First-principles data

GGA-PBEsol gives Br substituting for Se (next to 3 Mg and 3 Pb) in MgPbSe2 [C2/m] (1 in 16) (remark: doubtful: it relaxed to a cell whose proportions differ from the given one's by over 8%) a substitution energy of 0.14 eV.
r²SCAN predicts that a Ge(Al) center (site 1 of 3) in GaAl5N5P [R3] (substituted fraction x = 1/10) has a substitution energy of 4.06 eV.